{"compound": "Sr2Ni2O5", "space_group": "P4/mmm", "method": "rVV10", "magnetization M [μB/atom]": 0.33}
{"compound": "Mn3CoSi4", "space_group": "R3", "method": "WC", "magnetization M [μB/atom]": 0.22}
{"compound": "LuRhCo", "space_group": "Imma", "method": "r²SCAN", "magnetization M [μB/atom]": 0.54}
{"compound": "SrVO3", "space_group": "Pm-3m", "system": "using the SrMoO3 cell parameters", "method": "PBE", "remark": "doubtful: the k-mesh, or the interpolation on it, may be too coarse", "magnetization M [μB/atom]": 0.09}
{"compound": "Co5Ag6Cu", "space_group": "P3m1", "system": "-3.6% biaxial strain parallel to (10-10), zero out-of-plane strain", "method": "PBE", "magnetization M [μB/atom]": 0.71}
{"compound": "FeCo3", "space_group": "Pmm2", "system": "+1% (001) biaxial strain", "method": "PBE", "magnetization M [μB/atom]": 1.79}
{"compound": "VCo2Pb", "space_group": "Fm-3m", "method": "r²SCAN", "magnetization M [μB/atom]": 0.75}
{"compound": "LiVF3", "space_group": "R-3", "system": "-3% (0001) biaxial strain", "method": "WC", "magnetization M [μB/atom]": 0.00}